Computed values

HSE06 run on ZnO, copper incorporated on the zinc sublattice adjacent to fluorine incorporated on the oxygen sublattice, charge +1, spin 1/2, about Cs symmetry, nucleus: Zn with 4 O at 1.96 to 1.97 Å, 3.32 Å from the atom with the most spin, mean of 2 alike (remark: the isotropic part lacks core polarization) finished: ⁶⁷Zn principal hyperfine coupling constant (smallest in magnitude) = -0.81 MHz, middle ⁶⁷Zn A-tensor principal value (ordered by magnitude) = -1.43 MHz, ⁶⁷Zn principal hyperfine coupling constant (largest in magnitude) = -1.63 MHz